First-principles data

When initially clean Cu(100) after adsorption of 7.9 Br atoms per nm² (1.01 nm^2 surface supercell) is calculated with rev-vdW-DF2//r2SCAN+rVV10 (remark: r2SCAN+rVV10 missed its lab check on level shifts), the electron work function is 5.13 eV and the work function shift with respect to the unmodified surface is 0.37 eV.